Calculations on a (100) slab of beta-TeO2 (Pbca) (outermost layer half a plane of Te, subsurface half a plane of O, half a plane of O, half a plane of O, half a plane of O, half a plane of Te and Te) with r2SCAN+rVV10 yield an outer atoms move out from slab middle (Te) of -0.46 Å.